Simulation summary

Calculations on defect complex of an oxygen vacancy and an added selenium atom near the a-Al2O3/a-InGaZnO4 heterointerface (within non-crystalline InGaZnO4, 0.2 Å from interface no. 1) with r2SCAN meta-GGA (remark: one site in one model; not checked against measurements) yield an E_bind of Se (isolated-atom reference, positive = stable against loss of the atom), same charge 0 with and without the atom of 2.22 eV.